Computed values

Seᵢ in Ge₂AsTe₆ (space group C2/c, #15) was studied in r2SCAN+rVV10 (remark: with one Te atom pushed out of its site, with the framework broken), where its interstitial selenium binding energy equals -0.21 eV. Within DFT (r2SCAN), Seᵢ in tantalum niobium carbide (TaNb₄C₄) (space group I4/m, #87) (remark: with one C atom pushed out of its site, with the framework broken) is found to have an interstitial selenium binding energy of -1.63 eV.